Simulation summary

W4S5Se3 (Pm), Pm order with 18% unlike pairs by LDA (remark: doubtful: it includes the strain energy of another functional's geometry) → total energy with respect to the Pm configuration with 25% unlike-atom pairs 3.305 meV atom⁻¹